| formula | space group | system | theory | remark | result |
|---|---|---|---|---|---|
| PO adsorbed on Mo(321) | - | - | rev-vdW-DF2 | - | shortest bond from adsorbate O to surface Mo 2.15 Å; shortest bond from adsorbate P to surface Mo 2.38 Å; O-P bond length within the adsorbate 1.76 Å |
| MeCp adlayer on the Pt(111) surface | - | simulation cell of 1.29 nm² in the surface plane | r2SCAN+rVV10//rev-vdW-DF2 | not checked against measurements; a forced packing, past saturation | mean formation energy per adsorbate (3.9 per nm², against CH4(g) and H2(g)) 6.24 eV |
| surface obtained by adding 3.4 HCl units per nm² to clean Si(100) with p(2×2) dimer buckling | - | recoil ejection of SiCl from the surface, COM kick to SiCl along the outward normal, 3 Si-Si bonds to slab, group's Si at depth 1.95 Å from topmost atom, A<sub>cell</sub> = 1.18 nm², T = 0 K | r2SCAN molecular dynamics | this method missed its lab check on differences between elements' cohesive energies; the threshold for a recoil of one of its atoms alone could be quite different | threshold recoil energy 9.72 eV; ratio of the threshold recoil energy to the frozen-atom removal energy 1.55 |
| H-transfer step from adsorbed CH<sub>3</sub>N to the Ni(111) surface, CH<sub>3</sub>N* → CH<sub>2</sub>N* + H* | - | - | harmonic transition-state theory on r2SCAN+rVV10//rev-vdW-DF2 | the same calculation in rev-vdW-DF2 missed its lab check on barriers | log10 of the forward rate constant in s⁻¹ (200 °C) 6.1; log10 of the forward rate constant in s⁻¹ (300 °C) 7.3; log10 of the forward rate constant in s⁻¹ (400 °C) 8.1; log10 of the backward rate constant in s⁻¹ (300 °C, per site at unit coverages) 6.5 |
| SiO<sub>2</sub>/Si<sub>3</sub>N<sub>4</sub> stack | - | N atom (bonded to 3 Si at 1.67 to 1.78 Å; 2.8 Å from the defect's centre; 6.5 Å into the amorphous Si3N4 from the interface) at an N vacancy (charge +1; 4.6 Å into the amorphous Si3N4 from the interface) in a stack | HSE06 ΔSCF | atoms' shifts narrowly missed their lab check; one small model of the interface | core-level N 1s binding-energy shift (relative to the same atom without the defect) 0.15 eV |
| bulk YF3 | Pnma | etch reaction YF3(s) + 3 H2(g) → YH3(g) + 3 HF(g) | HSE06-D3(BJ)//r2SCAN+rVV10 | only r2SCAN+rVV10 has a lab check's verdict | overall reaction energy per atom removed 11.45 eV |
| gas-phase reaction Sn(CF3)Cl3 → Sn(CF3)Cl2 + Cl | - | - | PBE0-D3(BJ) | - | Sn-Cl distance to the leaving ligand in the reactant 2.296 Å; total Wiberg-Mayer bond order to the leaving ligand 0.86; relaxed force constant of the bond that breaks 246 N/m; Bader charge on the leaving ligand in the reactant -0.53 e; electronic dissociation energy to unrelaxed fragments 361 kJ/mol |
| non-crystalline In–Ga–Zn oxide with [In]:[Ga]:[Zn] = 2:2:1 | - | In atom (bonded to 6 O at 2.10 to 2.35 Å), sample 1, generated by quenching, no defect introduced | r2SCAN with semicore states | such values missed their lab check, which had only other elements; a learned potential made the glass; the sign means little, as η is near 1 | quadrupole coupling C_Q of ¹¹⁵In 155 MHz |